{"compound": "La3TiPd12", "space_group": "P4/mmm, no. 123", "system": "Sr atom occupying a La lattice site (Sr_La) (site 1 of 2), 1/6 substitution", "method": "DFT-PBEsol", "N(E) within ~0.4 eV of E_F [states/eV per atom]": 0.392}
{"compound": "YRhPtSi2", "space_group": "Cmme, no. 67", "system": "Zr atom occupying an Y lattice site (Zr_Y), 1/6 substitution", "method": "DFT-PBEsol", "N(E) within ~0.4 eV of E_F [states/eV per atom]": 0.383}
{"compound": "Co2Ni2GeSi3", "space_group": "Pm", "system": "Pt substituting for Co (10-fold site), 1 in 8", "method": "DFT (r2SCAN)", "N(E) within ~0.4 eV of E_F [states/eV per atom]": 0.304}
{"compound": "Pt2Si3", "space_group": "P6_3/mmc, no. 194", "method": "optB88-vdW", "N(E) within ~0.4 eV of E_F [states/eV per atom]": 0.292}
{"compound": "Zr2ZnSi", "space_group": "C2, no. 5", "system": "Mo atom occupying a Zr lattice site (Mo_Zr) (next to 3 Si and 4 Zn), 1/14 substitution", "method": "HSEsol", "N(E) within ~0.4 eV of E_F [states/eV per atom]": 0.447}
{"compound": "Mg2Y3ScPd6", "space_group": "I4mm, no. 107", "method": "DFT (r2SCAN)", "N(E) within ~0.4 eV of E_F [states/eV per atom]": 0.466, "isotropic shear modulus μ (Hill approximation) [GPa]": 34.27, "aggregate Young's modulus Y (VRH) [GPa]": 92.26, "mixing enthalpy with respect to P4/mmm MgSc2Pd3 and P4/mmm MgY2Pd3 [meV/atom]": 10.48, "ν_VRH": 0.346, "longitudinal wave speed c_L in a polycrystal [km/s]": 4.476}
{"compound": "hexagonal zirconium monoxide", "space_group": "P-62m, no. 189", "system": "Pt atom occupying a Zr lattice site (Pt_Zr) (3-fold site), doped with 16.7% platinum", "method": "TASK", "N(E) within ~0.4 eV of E_F [states/eV per atom]": 0.247}
{"compound": "TiTa", "space_group": "P4/mmm, no. 123", "method": "TASK", "N(E) within ~0.4 eV of E_F [states/eV per atom]": 1.507}